r2SCAN predicts that HfP<sub>5</sub>Ti<sub>3</sub> (#8) has an enthalpy of formation of -1.06 eV atom⁻¹. PBEsol predicts that MgHg2ZnSe4 (I-42m) has a volume of 26.5 A^3/atom.